DFT results

Si-I, Sn–H defect pair (Sn_{Si}–H_{i}), charge 0, spin 1/2, about C3v symmetry, nucleus: H with 1 Si at 1.56 Å, part of the defect, 4.39 Å from the atom with the most spin
functional: PBEsol on HSE06 geometries
remark: this charge is never the stable one; sensitive to the k-mesh; rough, as it's sensitive to the k-mesh
isotropic ¹H HFCC a_iso: 63.5 MHz
¹H anisotropic hyperfine constant b (A∥ = a + 2b): 0.20 MHz

adsorbate-free Cu(111), Cl atom (in Cl4Mo; bonded to Mo, and to Cu of the surface; one of 2 alike) of the adsorbed product of the step MoCl5 → MoCl4* + Cl*, surface coverage 1.14 nm⁻²
functional: RPBE ΔSCF on r2SCAN+rVV10 geometries
remark: its lab check passed, but had no case like this; the product may have lower forms
EB(Cl 2p3/2) (EF = 0, calibrated to one experimental line): 198.37 eV

amorphous SiO2 with 4.1 OH per nm², reaction O-H* + HfCp(OMe)3 → O-Hf(OMe)3* + CpH (HfCp(OMe)3 = (cyclopentadienyl)trimethoxohafnium), 1.45 nm² cell, gas at 10 Pa
functional: transition-state theory on optB88-vdW//r2SCAN+rVV10
remark: r2SCAN+rVV10 missed its lab check on sticking probabilities; one patch of a glass that a learned potential made; the adsorbed and transition states count from slightly different forms of the surface; the reference surface relaxed to a lower form; the slab has a lower form; with estimated vibrations
log10 of the net rate per site in s⁻¹ at 150 °C, for this reaction in the absence of competing ones: -1.8
log10 of the net rate per site in s⁻¹ at 250 °C, for this reaction in the absence of competing ones: -1.9
log10 of the net rate per site in s⁻¹ at 350 °C, for this reaction in the absence of competing ones: -2.5
log10 of the net rate per site in s⁻¹ at 450 °C, for this reaction in the absence of competing ones: -2.9

ScAl (Pm-3m, #221), interstitial O, in equilibrium with O2 at 1 bar, compound phases excluded
functional: r2SCAN+rVV10 on rescaled r2SCAN geometries
remark: not checked against measurements; beyond the dilute limit, so only a formal value
log₁₀ solubility of O (O/host atomic ratio) at 100 °C: 63.6
log₁₀ solubility of O (O/host atomic ratio) at 400 °C: 33.3
log₁₀ solubility of O (O/host atomic ratio) at 800 °C: 19.3

monoclinic HfO2 (P21/c, #14), Hf-site Cd, spin-polarized, total moment 1 μB at charge state -1 and 0 μB at charge state -2
functional: r2SCAN
remark: one charge is never the lowest (negative U); such energies were too low in their lab check
vertical emission energy for radiative electron capture at charge state -1: 3.24 eV

free pair of neutral krypton and platinum atoms, lowest-lying state found, taken as positive with the positive pole at Pt
functional: scalar-relativistic r2SCAN
dipole moment μ at an interatomic distance of 0.35 Å: -2.55 D
dipole moment μ at an interatomic distance of 0.4 Å: -3.40 D
dipole moment μ at an interatomic distance of 0.45 Å: -2.04 D
dipole moment μ at an interatomic distance of 0.5 Å: 1.79 D
dipole moment μ at an interatomic distance of 0.6 Å: 4.00 D
dipole moment μ at an interatomic distance of 0.7 Å: 2.38 D

SiH3I_ad → SiH3_ad + I_ad on RhSi(011) (MnP-type, Si-terminated, axes b < a < c)
functional: r2SCAN+rVV10//rev-vdW-DF2
remark: the same calculation in rev-vdW-DF2 missed its lab check; a pose with a barely broken bond is lower; no saddle was found on the path
barrier along the proposed path, relative to the adsorbed reactant: 0.39 eV

gas-phase electron-impact dissociative ionization WSF3 + e⁻ → F⁺ + WSF2 + 2e⁻
functional: PBE0-D3(BJ)//ωB97X-D3(BJ)
remark: not checked against measurements
thermochemical threshold at 0 K: 22.35 eV